{"compound": "monoclinic HfO2", "space_group": "No. 14", "system": "bismuth on the hafnium site (Bi_Hf), spin-polarized, total moment 0 μB at charge state +1 and 1 μB at charge state 0", "method": "r2SCAN", "remark": "one charge is never the lowest (negative U); such barriers missed their lab check, and real ones can be far lower", "classical capture barrier from the configuration-coordinate curves (electron capture at charge +1) [eV]": 1.13, "Marcus capture barrier (electron capture at charge +1) [eV]": 1.31}